Calculated properties

Q: What does a mean-field microkinetic model on rev-vdW-DF2 (worse than guessing on published processes) give for NiAl growth on the Al-terminated NiAl(100) surface by thermal ALD with sequential pulses of the TMEDA adduct of NiCl₂ and then AlH(CH₃)₂ (doses: 10 Pa for 2 s then 100 Pa for 10 s, with 5 s purges, tmeda: tetramethylethylenediamine) (remark: this model missed its lab check; growth from the precursor alone may be false; the precursor already loosens a ligand as it lands; the model has no sink for the precursor's carbon, so any that stays limits growth; saturation is unsure, as dense layers rebuild the surface; the cycles deposit an excess of the co-reactant's metal, off the film's composition, with solid C favoured; the amount may depend on the film's assumed reach; the co-reactant alone keeps depositing its own metal)?
A: The net Al growth per cycle (300 °C) is 560000 atoms/nm² and the net Ni growth per cycle (300 °C) is 11 atoms/nm².